First-principles data

1. P-43m Cu3NbS4(100) on Fd-3m Ge(100), fit 2: r2SCAN+rVV10 with HSE06 band edges valence band offset (Cu$_{3}$NbS$_{4}$ relative to Ge) -1.14 eV, conduction band offset (Cu$_{3}$NbS$_{4}$ relative to Ge) 0.769 eV
2. Cr$_{2}$AlC(0001) (P6$_{3}$/mmc)/SiO$_{2}$(101) (P4$_{1}$2$_{1}$2) contact: r2SCAN+rVV10 with HSE06 band edges (remark: this method failed a lab check: a barrier's change between two metals on one substrate) barrier height Φ$_{Bn}$ 2.78 eV, barrier height Φ$_{Bp}$ 4.77 eV
3. Al$_{0.25}$Ga$_{0.75}$As$_{0.4375}$Sb$_{0.5625}$/AlSb$_{0.875}$As$_{0.125}$ heterojunction, pseudomorphic on Al$_{0.25}$Ga$_{0.75}$As$_{0.4375}$Sb$_{0.5625}$(001): HSE06 with spin–orbit coupling conduction band offset (AlSb0.875As0.125 relative to Al0.25Ga0.75As0.4375Sb0.5625) 0.164 eV, valence band offset (Al0.25Ga0.75As0.4375Sb0.5625 relative to AlSb0.875As0.125) 0.0455 eV, calculated energy gap of Al$_{0.25}$Ga$_{0.75}$As$_{0.4375}$Sb$_{0.5625}$ 1.02 eV, calculated energy gap of AlSb0.875As0.125 1.23 eV
4. La(0001) (P6$_{3}$/mmc) on Y$_{6}$WO$_{12}$(11$\bar{2}$0) (R$\bar{3}$): r2SCAN+rVV10 shortest interatomic distance across the interface 2.29 Å, interface dipole barrier 2.60 eV
5. interface between NiRh and a-Al$_{2}$O$_{3}$: r²SCAN (remark: a learned potential made the glass; this method failed a lab check: effective work function on HfO₂) WF_eff 4.53 eV
6. RbErS$_{2}$(0001) (R$\bar{3}$m) on GaAs(111)B (F$\bar{4}$3m): r2SCAN+rVV10 work of separation 0.606 J/m^2, shortest interatomic distance across the interface 2.23 Å, interface dipole barrier -4.89 eV
7. AlN(0001)A (P6$_{3}$mc) on SiC(111)B (F$\bar{4}$3m): r2SCAN+rVV10 work of separation 7.23 J/m^2, shortest interatomic distance across the interface 1.89 Å, interface dipole barrier -0.552 eV
8. Ge(111)/Rh$_{2}$Ge interface: r²SCAN specific interface energy γ$_{i}$ 0.517 J/m^2
9. I41/amd Sn(100) on P63/mmc Ti2GaN(10-10), fit 2: r2SCAN+rVV10 work of separation 1.43 J/m^2, shortest interatomic distance across the interface 2.60 Å, Φ(Sn) − Φ(Ti$_{2}$GaN) 0.138 eV
10. LiF(100) (Fm$\bar{3}$m) on top of B$_{6}$O(10$\bar{1}$1) (R$\bar{3}$m): r2SCAN+rVV10 with HSE06 band edges valence band offset (LiF relative to B$_{6}$O) -5.12 eV, conduction band offset (LiF relative to B$_{6}$O) 3.93 eV
11. Ga(010) in contact with N-terminated tungsten carbide-structured TaN(0001): r2SCAN+rVV10 work of separation 2.85 J/m^2, Young–Dupré contact angle 0 deg, equilibrium interfacial distance d$_{0}$ 1.48 Å
12. Au(111) (Fm$\bar{3}$m) on Ca$_{2}$SnO$_{4}$(010) (Pbam): r2SCAN+rVV10 (remark: this method failed a lab check: work of separation) work of separation 1.01 J/m^2